Simulation summary

Task: estimate the r2SCAN result for the orthorhombic Mg3SeS2(001) surface (space group Immm, orthorhombic) (a half-occupied layer of MgSe termination above S).
Answer: surface energy 0.62 J/m^2

Task: estimate the r2SCAN result for the tetragonal TiTa2O6(100) surface (space group P4_2/mnm, tetragonal) (3 O termination above TiTa2).
Answer: site-projected magnetic moment of the outermost Ti atoms 0.57 μ_B

Task: estimate the r2SCAN+rVV10 with HSE06 band edges result for a nitrogen dopant on a tellurium site in cubic CaTe2 (space group Pa-3, cubic) (in the growth environment that most promotes this defect).
Answer: defect formation energy ΔHD,q (q = +1, EF = EV) 3.30 eV, defect formation energy ΔHD,q (q = 0, EF = EV) 3.78 eV and defect formation energy ΔHD,q (q = -1, EF = EV) 4.63 eV

Q: What does r2SCAN+rVV10 give for a neutral selenium-site vacancy in cubic CdSe (space group F-43m, cubic) (Se-rich limit)?
A: The defect formation energy (no ionic relaxation) is 3.64 eV and the net magnetic moment change Δμ is 0.0 μ_B.